DFT results

According to r²SCAN, YbAuSi (ytterbium gold silicide) (P6$_3$/mmc, no. 194) has a rigidity modulus of 40 GPa and a Young's modulus (Y) of 103 GPa. At the r²SCAN level, RbFeF$_4$ (rubidium iron fluoride) (P4/mmm, no. 123) shows a rigidity modulus of 16 GPa and a Young's modulus (Y) of 45 GPa. At the GGA-PBE level, orthorhombic DyAu6In (Pmmn) shows a rigidity modulus of 17.2 GPa and a Young's modulus (Y) of 49 GPa. According to r2SCAN+rVV10, Ac2ThO4I2 (I4/mmm) has a rigidity modulus of 30 GPa and a Young's modulus (Y) of 74 GPa. At the GGA-PBE level, CeNiAl$_4$ intermetallic (Cmcm, no. 63) shows a rigidity modulus of 63.5 GPa and a Young's modulus (Y) of 155 GPa. According to GGA-PBE, ZrIr2 (Fd-3m) has a rigidity modulus of 125 GPa and a Young's modulus (Y) of 321 GPa. According to r2SCAN+rVV10, Ti$_2$ClF$_5$ (Amm2, no. 38) has a rigidity modulus of 15 GPa and a Young's modulus (Y) of 40 GPa. At the r2SCAN+rVV10 level, cubic double perovskite Rb2NaBiF6 shows a rigidity modulus of 21 GPa and a Young's modulus (Y) of 54 GPa.